{"formula": "hydroxylated α-cristobalite SiO₂(101) (single silanols, 4.9 OH/nm²)", "case": "reaction Al-O-H* + InMe3 → Al-O-InMe2* + CH4 (next cycle's ligand exchange; following O-H* + AlMe3 → O-AlMe2* + CH4 and then O-AlMe2* + H2O → O-AlMe(OH)* + CH4 and then O-AlMe(OH)* + H2O → O-Al(OH)2* + CH4; the grafted Al is bonded to one O and one OH of the surface), 1.63 nm² cell", "xc": "r2SCAN+rVV10", "remark": "the reference surface relaxed to a lower form; the starting fragment isn't quite the equation's", "TS bond length of the new H-C bond [Å]": 1.47, "TS bond length of the new In-O bond [Å]": 2.30, "TS bond length of the scissile O-H bond [Å]": 1.19, "TS bond length of the scissile In-C bond [Å]": 2.37, "lower bound on the imaginary frequency of the transition state [cm^-1]": 917}